Simulation summary

Ge at the Σ5 (210)[001] symmetric tilt grain boundary in fcc Ir (one solute atom per 0.83 nm²) was studied in r2SCAN (remark: this method missed its lab check), where its solute binding energy at the most stable site relative to a substitutional site in bulk Ir, negative if bound equals -1.25 eV.